PBE+D3(BJ) predicts that Si2GeO6 (space group C2) has a calculated direct band gap of 4.785 eV. DFT (LDA) predicts that Ge2Sc2Te5 (space group P-3m1) ((0001) plane strained biaxially by +2.4%, remaining dimensions unchanged) has a calculated direct band gap of 0.795 eV. DFT (r2SCAN) gives LiNaClBr (space group R3m) ((0001) plane strained biaxially by +3%, remaining dimensions unchanged) a calculated direct band gap of 5.166 eV. DFT-PBEsol predicts that rhombohedral BaTiO3 (space group R3m) (-3% biaxial strain in the (0001) plane) has a calculated direct band gap of 2.126 eV. In experiments on unstrained BaTiO3 (tetragonal, P4mm), the smallest direct gap is 3.13 eV (single crystal, 298 K, from k^2 extrapolation, optical absorption edge). RPBE gives C40 chromium disilicide (uniaxial strain ∥ [0001]: +3%, transverse dimensions constant) a calculated direct band gap of 0.621 eV. Measurements on unstrained CrSi2 (P6222) find a smallest direct gap of 0.67 eV (optical absorption). GW (G0W0 from PBEsol) gives SnGeO4 (space group Cmmm) (uniaxial strain ∥ [100]: +1.5%) a calculated direct band gap of 2.002 eV. WC gives an isolated sheet of molybdenum disulfide (both in-plane lattice constants changed by +1.2%) a calculated direct band gap of 1.633 eV. PBE+D3(BJ) predicts that defect chalcopyrite cadmium indium selenide has a calculated direct band gap of 0.878 eV. Measurements on it find a smallest direct gap of 1.49 eV (β, absorption edge).